First-principles data

Within DFT (r2SCAN), tetragonal La$_2$CuSb$_4$ in P$\bar{4}$m2 is found to have a v$_F$,rms of 0.80 ×10⁶ m/s, a logarithmic moment ω$_{ln}$ of the Eliashberg function of 9.8 meV, a ħω̄_2 of 12 meV, a product λ⟨ω²⟩ of electron-phonon coupling strength and mean-square phonon energy of 52 meV², a phonon energy at which the cumulative electron-phonon coupling λ(ω) reaches half its total of 10 meV and a ħω_max of 26 meV. Within PBEsol+SOC, orthorhombic Hf$_3$C$_2$N in Immm is found to have a v$_F$,rms of 0.89 ×10⁶ m/s, a logarithmic moment ω$_{ln}$ of the Eliashberg function of 36 meV, a ħω̄_2 of 51 meV, a product λ⟨ω²⟩ of electron-phonon coupling strength and mean-square phonon energy of 900 meV², a phonon energy at which the cumulative electron-phonon coupling λ(ω) reaches half its total of 56 meV and a ħω_max of 85 meV. Within DFT (r2SCAN), SrAg4In8 in I4/mmm is found to have a v$_F$,rms of 0.89 ×10⁶ m/s, a logarithmic moment ω$_{ln}$ of the Eliashberg function of 7.1 meV, a ħω̄_2 of 9.0 meV, a product λ⟨ω²⟩ of electron-phonon coupling strength and mean-square phonon energy of 44 meV², a phonon energy at which the cumulative electron-phonon coupling λ(ω) reaches half its total of 7.0 meV and a ħω_max of 21 meV. Within DFT (r2SCAN), orthorhombic DyNiGe in Pnma is found to have a v$_F$,rms of 0.39 ×10⁶ m/s, a logarithmic moment ω$_{ln}$ of the Eliashberg function of 14 meV, a ħω̄_2 of 16 meV, a product λ⟨ω²⟩ of electron-phonon coupling strength and mean-square phonon energy of 110 meV², a phonon energy at which the cumulative electron-phonon coupling λ(ω) reaches half its total of 13 meV and a ħω_max of 29 meV. Within DFT (r2SCAN), La2Mg4RuAg in Amm2 is found to have a v$_F$,rms of 0.35 ×10⁶ m/s, a logarithmic moment ω$_{ln}$ of the Eliashberg function of 11 meV, a ħω̄_2 of 15 meV, a product λ⟨ω²⟩ of electron-phonon coupling strength and mean-square phonon energy of 110 meV², a phonon energy at which the cumulative electron-phonon coupling λ(ω) reaches half its total of 9.7 meV and a ħω_max of 34 meV. monoclinic Y$_6$S$_5$ in C2/m was studied in DFT (r2SCAN), where its v$_F$,rms equals 0.40 ×10⁶ m/s, its logarithmic moment ω$_{ln}$ of the Eliashberg function equals 17 meV, its ħω̄_2 equals 21 meV, its product λ⟨ω²⟩ of electron-phonon coupling strength and mean-square phonon energy equals 160 meV², its phonon energy at which the cumulative electron-phonon coupling λ(ω) reaches half its total equals 15 meV and its ħω_max equals 39 meV. Within DFT (r2SCAN), rhombohedral CaMg$_2$Zn$_9$ in R$\bar{3}$m is found to have a v$_F$,rms of 0.79 ×10⁶ m/s, a logarithmic moment ω$_{ln}$ of the Eliashberg function of 15 meV, a ħω̄_2 of 18 meV, a product λ⟨ω²⟩ of electron-phonon coupling strength and mean-square phonon energy of 110 meV², a phonon energy at which the cumulative electron-phonon coupling λ(ω) reaches half its total of 15 meV and a ħω_max of 33 meV. Within DFT (r2SCAN), BiPtTe in P213 is found to have a v$_F$,rms of 0.56 ×10⁶ m/s, a logarithmic moment ω$_{ln}$ of the Eliashberg function of 9.2 meV, a ħω̄_2 of 11 meV, a product λ⟨ω²⟩ of electron-phonon coupling strength and mean-square phonon energy of 54 meV², a phonon energy at which the cumulative electron-phonon coupling λ(ω) reaches half its total of 8.5 meV and a ħω_max of 18 meV. Within DFT (r2SCAN), rhombohedral As$_3$Se$_2$ in R$\bar{3}$m is found to have a v$_F$,rms of 0.48 ×10⁶ m/s, a logarithmic moment ω$_{ln}$ of the Eliashberg function of 9.2 meV, a ħω̄_2 of 13 meV, a product λ⟨ω²⟩ of electron-phonon coupling strength and mean-square phonon energy of 87 meV², a phonon energy at which the cumulative electron-phonon coupling λ(ω) reaches half its total of 10 meV and a ħω_max of 36 meV. hexagonal Hf$_6$RhSb$_2$ in P$\bar{6}$2m was studied in PBEsol+SOC, where its v$_F$,rms equals 0.40 ×10⁶ m/s, its logarithmic moment ω$_{ln}$ of the Eliashberg function equals 12 meV, its ħω̄_2 equals 14 meV, its product λ⟨ω²⟩ of electron-phonon coupling strength and mean-square phonon energy equals 70 meV², its phonon energy at which the cumulative electron-phonon coupling λ(ω) reaches half its total equals 11 meV and its ħω_max equals 25 meV. tetragonal Mg$_2$Ga$_5$ in I4/mmm was studied in DFT (r2SCAN), where its v$_F$,rms equals 0.90 ×10⁶ m/s, its logarithmic moment ω$_{ln}$ of the Eliashberg function equals 14 meV, its ħω̄_2 equals 18 meV, its product λ⟨ω²⟩ of electron-phonon coupling strength and mean-square phonon energy equals 120 meV², its phonon energy at which the cumulative electron-phonon coupling λ(ω) reaches half its total equals 15 meV and its ħω_max equals 32 meV. tetragonal Zr$_4$CuP in P4/mcc was studied in DFT (r2SCAN), where its v$_F$,rms equals 0.32 ×10⁶ m/s, its logarithmic moment ω$_{ln}$ of the Eliashberg function equals 16 meV, its ħω̄_2 equals 18 meV, its product λ⟨ω²⟩ of electron-phonon coupling strength and mean-square phonon energy equals 150 meV², its phonon energy at which the cumulative electron-phonon coupling λ(ω) reaches half its total equals 17 meV and its ħω_max equals 39 meV. Within DFT (r2SCAN), orthorhombic La$_4$Pd$_3$Ag in Pmm2 is found to have a v$_F$,rms of 0.47 ×10⁶ m/s, a logarithmic moment ω$_{ln}$ of the Eliashberg function of 7.5 meV, a ħω̄_2 of 9.0 meV, a product λ⟨ω²⟩ of electron-phonon coupling strength and mean-square phonon energy of 44 meV², a phonon energy at which the cumulative electron-phonon coupling λ(ω) reaches half its total of 8.0 meV and a ħω_max of 16 meV. Within PBEsol+SOC, BaZn2Sn2 in P4/nmm is found to have a v$_F$,rms of 0.83 ×10⁶ m/s, a logarithmic moment ω$_{ln}$ of the Eliashberg function of 8.3 meV, a ħω̄_2 of 11 meV, a product λ⟨ω²⟩ of electron-phonon coupling strength and mean-square phonon energy of 56 meV², a phonon energy at which the cumulative electron-phonon coupling λ(ω) reaches half its total of 8.6 meV and a ħω_max of 24 meV. Within DFT (r2SCAN), khatyrkite (CuAl$_2$) is found to have a v$_F$,rms of 1.16 ×10⁶ m/s, a logarithmic moment ω$_{ln}$ of the Eliashberg function of 21 meV, a ħω̄_2 of 26 meV, a product λ⟨ω²⟩ of electron-phonon coupling strength and mean-square phonon energy of 280 meV², a phonon energy at which the cumulative electron-phonon coupling λ(ω) reaches half its total of 25 meV and a ħω_max of 41 meV. orthorhombic LaRu$_2$GeN in Cmcm was studied in DFT (r2SCAN), where its v$_F$,rms equals 0.40 ×10⁶ m/s, its logarithmic moment ω$_{ln}$ of the Eliashberg function equals 21 meV, its ħω̄_2 equals 30 meV, its product λ⟨ω²⟩ of electron-phonon coupling strength and mean-square phonon energy equals 350 meV², its phonon energy at which the cumulative electron-phonon coupling λ(ω) reaches half its total equals 18 meV and its ħω_max equals 98 meV. Within DFT (r2SCAN), hexagonal BaRh$_3$Ga$_2$ in P6/mmm is found to have a v$_F$,rms of 0.70 ×10⁶ m/s, a logarithmic moment ω$_{ln}$ of the Eliashberg function of 12 meV, a ħω̄_2 of 14 meV, a product λ⟨ω²⟩ of electron-phonon coupling strength and mean-square phonon energy of 77 meV², a phonon energy at which the cumulative electron-phonon coupling λ(ω) reaches half its total of 11 meV and a ħω_max of 35 meV. rock-salt ThP was studied in DFT (r2SCAN), where its v$_F$,rms equals 0.68 ×10⁶ m/s, its logarithmic moment ω$_{ln}$ of the Eliashberg function equals 15 meV, its ħω̄_2 equals 20 meV, its product λ⟨ω²⟩ of electron-phonon coupling strength and mean-square phonon energy equals 150 meV², its phonon energy at which the cumulative electron-phonon coupling λ(ω) reaches half its total equals 12 meV and its ħω_max equals 37 meV. orthorhombic SrPd$_2$Ga$_5$ in Immm was studied in DFT (r2SCAN), where its v$_F$,rms equals 0.87 ×10⁶ m/s, its logarithmic moment ω$_{ln}$ of the Eliashberg function equals 9.3 meV, its ħω̄_2 equals 12 meV, its product λ⟨ω²⟩ of electron-phonon coupling strength and mean-square phonon energy equals 78 meV², its phonon energy at which the cumulative electron-phonon coupling λ(ω) reaches half its total equals 8.6 meV and its ħω_max equals 36 meV. cubic Er$_4$Rh$_7$Sb$_6$ in Im$\bar{3}$m was studied in DFT (r2SCAN), where its v$_F$,rms equals 0.34 ×10⁶ m/s, its logarithmic moment ω$_{ln}$ of the Eliashberg function equals 13 meV, its ħω̄_2 equals 14 meV, its product λ⟨ω²⟩ of electron-phonon coupling strength and mean-square phonon energy equals 95 meV², its phonon energy at which the cumulative electron-phonon coupling λ(ω) reaches half its total equals 12 meV and its ħω_max equals 29 meV. Within DFT (r2SCAN), SmCuSb2 in P4/nmm is found to have a v$_F$,rms of 0.86 ×10⁶ m/s, a logarithmic moment ω$_{ln}$ of the Eliashberg function of 9.7 meV, a ħω̄_2 of 12 meV, a product λ⟨ω²⟩ of electron-phonon coupling strength and mean-square phonon energy of 61 meV², a phonon energy at which the cumulative electron-phonon coupling λ(ω) reaches half its total of 12 meV and a ħω_max of 22 meV. orthorhombic TaTe$_3$ in Cmcm was studied in PBEsol+SOC, where its v$_F$,rms equals 0.44 ×10⁶ m/s, its logarithmic moment ω$_{ln}$ of the Eliashberg function equals 11 meV, its ħω̄_2 equals 14 meV, its product λ⟨ω²⟩ of electron-phonon coupling strength and mean-square phonon energy equals 71 meV², its phonon energy at which the cumulative electron-phonon coupling λ(ω) reaches half its total equals 12 meV and its ħω_max equals 24 meV. Ti3NiAl2O in Fd-3m was studied in DFT (r2SCAN), where its v$_F$,rms equals 0.17 ×10⁶ m/s, its logarithmic moment ω$_{ln}$ of the Eliashberg function equals 28 meV, its ħω̄_2 equals 32 meV, its product λ⟨ω²⟩ of electron-phonon coupling strength and mean-square phonon energy equals 410 meV², its phonon energy at which the cumulative electron-phonon coupling λ(ω) reaches half its total equals 25 meV and its ħω_max equals 60 meV. MoIr3 in P63/mmc was studied in DFT (r2SCAN), where its v$_F$,rms equals 0.55 ×10⁶ m/s, its logarithmic moment ω$_{ln}$ of the Eliashberg function equals 19 meV, its ħω̄_2 equals 20 meV, its product λ⟨ω²⟩ of electron-phonon coupling strength and mean-square phonon energy equals 160 meV², its phonon energy at which the cumulative electron-phonon coupling λ(ω) reaches half its total equals 19 meV and its ħω_max equals 32 meV.